formula	symmetry	case	method	remark	magnetic moment [μB per atom]
rhombohedral Ti2Pd2Sn	R-3m	(0001) face, 14.2 Å thick	DFT-PBEsol	-	0.09
trigonal Li2ReI6	P-31m	-	hybrid DFT (HSE06)	not the ground state	0.33
monoclinic MnTiVS4	Cm	-	DFT-PBEsol	-	0.35
rhombohedral Fe2PtNi	R-3m	(10-10) face, 5.3 Å thick	DFT-PBEsol	-	1.71
tetragonal TaNbFe2Co2Ga2	P-4m2	-	GAM	-	0.25
tetragonal CoPd4Al5	P4/mmm	(1 0 1) face, 11.6 Å thick	HSE12s	-	0.15
tetragonal VMo2	I4/mmm	(0 0 1) face, 4.6 Å thick	MVS	doubtful	0.65
RhPd4Ni4	I4/mmm	-	WC	-	0.62
monoclinic H2V2O5	C2/m	(1 0 0) face, 6.0 Å thick	GAM	-	0.22
U2N3	P-3m1	-	rVV10	-	0.60
orthorhombic Ti4Ru2Fe4Ir2Zn3Ga	Fmm2	-	DFT (r2SCAN)	doubtful	0.33
perovskite CaRuO3	-	(0 0 1) face, 10.6 Å thick	DFT-PBEsol	-	0.13
tetragonal CoNiAl2	P4/mmm	-	hybrid DFT (HSE06)	-	0.30
monoclinic VSn4Se10	C2/m	nanosheet, 1L	HSE03	-	0.09
VOF	Pnma	(001) surface, 10.3 Å film	DFT (LDA)	-	0.67
orthorhombic Mn8FeCoPt6	Fmmm	-	DFT (r2SCAN)	not the ground state	2.36
Ti2In5	-	(100) film, about 10 Å thick, with Cd for the outermost In	HSE12s	-	0.45
cubic Pb2FeNbO6	Fm-3m	-	DFT (r2SCAN)	-	0.50
Mn2ZrSe4	P-1	-	hybrid DFT (HSE06)	-	1.43
tetragonal Ti5TaCo4	P4/mmm	(1 1 0) face, 6.3 Å thick	DFT (r2SCAN)	doubtful	0.05
Co6Ga5Ge	Cmmm	(010) surface, 18.1 Å film	DFT (r2SCAN)	-	0.29
monoclinic NiVO4	C2/m	(0 0 1) face, 18.0 Å thick	DFT-PBEsol	-	0.09
tetragonal FeCo8	I4/mmm	(1 0 0) face, 14.8 Å thick	optPBE-vdW	-	1.71
Ir2BiO6	P-31m	-	DFT-PBEsol	not the ground state	0.22